Computed values

B31 NiSi, (010)-plane biaxial strain: -2% by DFT-PBEsol => maximum distance from Ni to its first-shell neighbors 2.649 Å, (010) out-of-plane strain 2.388 %
monoclinic ordered PdNiSi0.5Ge1.5 (Pm, No. 6), (001)-plane biaxial strain: -2% by DFT-PBE => maximum distance from Ni to its first-shell neighbors 2.970 Å, (001) out-of-plane strain 2.461 %
Co3Ni2Si10 (Immm), -2% biaxial strain in the (001) plane by DFT-r2SCAN => maximum distance from Ni to its first-shell neighbors 2.354 Å, (001) out-of-plane strain 1.480 %
monoclinic CuNi2O3 (C2/m, No. 12), [001] axis strained uniaxially by -1.6% by DFT-PBEsol => maximum distance from Ni to its first-shell neighbors 2.103 Å, average strain perpendicular to the loading direction 0.604 %
monoclinic NiZnAl2 (P21/m, No. 11), (010)-plane biaxial strain: +2% by DFT-PBE => maximum distance from Ni to its first-shell neighbors 2.892 Å, (010) out-of-plane strain -1.990 %
Co3Ni2Cu3Al8 (Pmm2), at 20 GPa by DFT-PBEsol => maximum distance from Ni to its first-shell neighbors 2.842 Å, dilatation ΔV/V -9.510 %
orthorhombic Mn2Fe2PdNi3 (Pmmm, No. 47), [010] axis strained uniaxially by +1.5% by DFT-PBE => maximum distance from Ni to its first-shell neighbors 2.702 Å, average strain perpendicular to the loading direction -0.527 %
orthorhombic RuNiAl2 (Cmmm, No. 65), [100] axis strained uniaxially by +2% by DFT-PBEsol => maximum distance from Ni to its first-shell neighbors 3.005 Å, average strain perpendicular to the loading direction -0.539 %